Computed values

ordered Sn0.25Ge0.75Br2 [P-6m2] by rev-vdW-DF2 => ΔE_f -0.7 eV/atom
Hf2CSi [Pmm2] by PBE => ΔE_f -0.3 eV/atom
TaNbP2 [Pc] by PET-OMAD-S (machine-learned potential) => ΔE_f -1.1 eV/atom
InAu2N [P4/mmm] by SevenNet-l3i5 (machine-learned potential) (remark: doubtful: it relaxed to a cell whose proportions differ from the given one's by over 8%) => ΔE_f 0.7 eV/atom
ordered Hf0.5Zr0.5N [C2/m] by r2SCAN+rVV10 (remark: doubtful: it includes the strain energy of another functional's geometry) => ΔE_f -2.0 eV/atom
GaBO2Se [Ima2] by PBE+D3(BJ) (remark: doubtful: it includes the strain energy of another functional's geometry) => ΔE_f -1.4 eV/atom
HfZrTi2S8 [Pmm2] by PBEsol => ΔE_f -1.3 eV/atom
YScAlN3 [P3m1] by PBE (remark: doubtful: it includes the strain energy of another functional's geometry) => ΔE_f -1.5 eV/atom